Formula, Case, Functional, Remark, Result
amorphous SiC:H dielectric whose H atomic fraction is 42% (represented by Si₄₀C₄₄H₆₀), "reaction Si-H + H2S → Si-SH + H2 of one molecule with one Si-H bond, for a single site chosen for its low-energy product, bond length 1.49 Å, the Si under attack bound to 1 H and 3 C and the departing H to 1 Si", transition-state theory on r2SCAN+rVV10, not checked against measurements; the glass is a bond-switching model; no tunnelling or back reaction, "log10 of the prefactor in s⁻¹ (including the zero-point term, 900 °C) 13.3"
amorphous carbon hydrogenated to 36 at.% H (model composition C₉₆H₅₄), "reaction C=C + NH3 → C(NH2)-CH of one molecule with one C=C bond, at one 1.35 Å bond picked for a low transition state and for a low product, with the attacked C bonded to 1 H and 2 C, and the double bond's other C to 1 H and 2 C at angles of 118° and 126° to the bond", transition-state theory on r2SCAN+rVV10, not checked against measurements; the glass is a bond-switching model; no tunnelling or back reaction, "log10 of the prefactor in s⁻¹ (including the zero-point term, 25 °C) 12.8; log10 of the rate constant in s⁻¹ (once the molecule is beside the bond, 400 °C) -3.8; log10 of the rate per bond in s⁻¹ (in equilibrium with the gas at 1 bar, 400 °C) -7.1; log10 of the prefactor in s⁻¹ (including the zero-point term, 400 °C) 11.8; log10 of the rate constant in s⁻¹ (once the molecule is beside the bond, 900 °C) 2.5; log10 of the rate per bond in s⁻¹ (in equilibrium with the gas at 1 bar, 900 °C) -1.8"
porous organosilicate glass (SiCOH) with two methyl groups to three Si (modelled as Si27C18O45H54), "reaction Si-CH3 + HBr → Si-Br + CH4 of one molecule with one Si-CH3 bond, at one 1.84 Å bond picked as typical, with the attacked Si bonded to 3 O and 1 C, and the leaving C to 3 H and 1 Si at angles of 110°, 111° and 111° to the bond", transition-state theory on r2SCAN+rVV10, not checked against measurements; the glass is a bond-switching model; no tunnelling or back reaction, "log10 of the prefactor in s⁻¹ (including the zero-point term, 25 °C) 11.8; log10 of the rate constant in s⁻¹ (once the molecule is beside the bond, 400 °C) -1.8; log10 of the rate per bond in s⁻¹ (in equilibrium with the gas at 1 bar, 400 °C) -6.3; log10 of the prefactor in s⁻¹ (including the zero-point term, 400 °C) 12.1; log10 of the rate constant in s⁻¹ (once the molecule is beside the bond, 900 °C) 4.2; log10 of the rate per bond in s⁻¹ (in equilibrium with the gas at 1 bar, 900 °C) -1.2"
"amorphous SiOCN (hydrogen content 11 at.%, cell composition Si₄₀O₄₀N₁₈C₁₀H₁₄)", "reaction Si-N + CH3OH → Si-OCH3 + H-N of one molecule with one Si-N bond, for a single 1.72 Å bond selected for its low transition-state energy, attacked Si coordinated by 1 O and 3 N, leaving N by 1 H and 2 Si at 116° and 116° to that bond", transition-state theory on r2SCAN+rVV10, not checked against measurements; the glass is a bond-switching model; the attacked bond doesn't fully break; no tunnelling or back reaction, "log10 of the prefactor in s⁻¹ (including the zero-point term, 900 °C) 13.2"
"amorphous SiO₂ (OH/Si = 1/6, modeled as Si₃₆O₇₅H₆)", "reaction Si-OH + HBr → Si-Br + H2O of one molecule with one Si-OH bond, for a representative 1.61 Å bond between the Si under attack (bound to 4 O) and the leaving-group O (bound to 1 H and 1 Si, bond angle 120°)", transition-state theory on r2SCAN+rVV10, "not checked against measurements; the glass is a bond-switching model; rough, as the saddle's unstable mode wasn't resolved; leaves out any barrier to the bond's final parting; no tunnelling or back reaction", "log10 of the prefactor in s⁻¹ (including the zero-point term, 900 °C) 11.9"